mBJ predicts that delafossite TaAgN₂ [R3̄m] has an orientationally averaged effective hole mass (harmonic average) of 0.427 m_0.
PBE+D3(BJ) gives monoclinic Bi₂IBr [Cm] (+4.5% [100]/[010] shear strain) an orientationally averaged effective hole mass (harmonic average) of 0.542 m_0, an energy relative to the unstrained structure of 3.711 meV atom⁻¹ and a shear stress of 0.702 GPa.
LDA gives Mg3GeO4 [Cm] (remark: doubtful) an orientationally averaged effective hole mass (harmonic average) of 1.847 m_0.
LDA predicts that trigonal Al₄TeSeS₂ [P3m1] (remark: doubtful: the gap is so narrow that the bands may be inverted) has an orientationally averaged effective hole mass (harmonic average) of 0.297 m_0.
GGA-PBEsol gives wurtzite CdS [P6₃mc] (under biaxial strain of +1.2% in the (112̄0) plane) an orientationally averaged effective hole mass (harmonic average) of 0.319 m_0, an energy relative to the unstrained structure of 1.562 meV atom⁻¹ and a mean biaxial stress (tension positive) of 0.995 GPa. In experiments on unstrained CdS (wurtzite, P63mc), the hole mass is 0.8 m_e.
mBJ predicts that rhombohedral HfZn₂GeO₆ [R3] has an orientationally averaged effective hole mass (harmonic average) of 3.550 m_0.
GFN1-xTB (tight binding) gives 8H-SiC (under biaxial strain of -1.5% in the (0001) plane) an orientationally averaged effective hole mass (harmonic average) of 1.026 m_0, an energy relative to the unstrained structure of 8.008 meV atom⁻¹ and a mean biaxial stress (tension positive) of -7.756 GPa. As measured, unstrained SiC (α, P63mc) has a hole mass of 1 m_e (weighted average).
GGA-PBE predicts that trigonal Au₃RbO₂ [P3̄m1] has an orientationally averaged effective hole mass (harmonic average) of 0.637 m_0, an elastic constant C11 of 20.76 GPa, an elastic constant C12 of 12.55 GPa, an elastic constant C13 of 4.61 GPa and an elastic constant C33 of 9.38 GPa.
GLLB-SC gives rhombohedral Al₂Te₃ [R3] an orientationally averaged effective hole mass (harmonic average) of 0.475 m_0.
GGA-PBE predicts that tetragonal ZnMgO₂ [P4̄m2] (under biaxial strain of +1.2% in the (001) plane) has an orientationally averaged effective hole mass (harmonic average) of 0.797 m_0, an energy relative to the unstrained structure of 1.045 meV atom⁻¹ and a mean biaxial stress (tension positive) of 1.141 GPa.
GGA-PBEsol gives orthorhombic Zn₃CdS₂Te₂ [Cmm2] (ε_[001] = +0.5%, uniaxial) an orientationally averaged effective hole mass (harmonic average) of 0.215 m_0, an energy relative to the unstrained structure of 0.048 meV atom⁻¹ and an applied uniaxial stress (σ > 0 for tension) of 0.272 GPa.
WC gives rhombohedral Ga₂InScO₆ [R3] (remark: doubtful) an orientationally averaged effective hole mass (harmonic average) of 2.005 m_0.
r²SCAN gives orthorhombic Ga₂B₂N₃P [Pmm2] (2 GPa) (remark: doubtful) an orientationally averaged effective hole mass (harmonic average) of 1.151 m_0.
GGA-PBE gives monoclinic YLaLi₆P₄ [P2/m] an orientationally averaged effective hole mass (harmonic average) of 0.427 m_0.
PW91 gives rhombohedral In₃BiO₆ [R3] an orientationally averaged effective hole mass (harmonic average) of 2.526 m_0.
GGA-PBEsol gives tetragonal Cd₄SSeTe₂ [P4̄2m] an orientationally averaged effective hole mass (harmonic average) of 0.134 m_0.
LDA predicts that K4Cl3Br [Pmmm] (+2.4% biaxial strain in the (010) plane) has an orientationally averaged effective hole mass (harmonic average) of 0.959 m_0, an energy relative to the unstrained structure of 3.940 meV atom⁻¹ and a mean biaxial stress (tension positive) of 1.038 GPa.
vdW-DF-C09 predicts that monoclinic HgCd₄S₅ [Cm] has an orientationally averaged effective hole mass (harmonic average) of 0.234 m_0.
r²SCAN gives rhombohedral HfSi₅N₈ [R3̄m] an orientationally averaged effective hole mass (harmonic average) of 0.624 m_0.
GGA-PBE predicts that Pb4Ti2Sb2O13 [Imm2] (+0.75% biaxial strain in the (100) plane) (remark: doubtful) has an orientationally averaged effective hole mass (harmonic average) of 0.948 m_0.
r²SCAN gives trigonal Sc₂LuLaO₆ [P3̄m1] an orientationally averaged effective hole mass (harmonic average) of 1.944 m_0.
optB86b-vdW predicts that a 2D slab of MoWSe₄ has an orientationally averaged effective hole mass (harmonic average) of 0.544 m_0.
GGA-PBE predicts that rhombohedral NbTaK₂O₆ [R3m] (under biaxial strain of -1.5% in the (0001) plane) (remark: doubtful) has an orientationally averaged effective hole mass (harmonic average) of 1.468 m_0.
GGA-PBEsol predicts that cubic Hf₂YKO₆ [Fm3̄m] (remark: doubtful) has an orientationally averaged effective hole mass (harmonic average) of 1.260 m_0.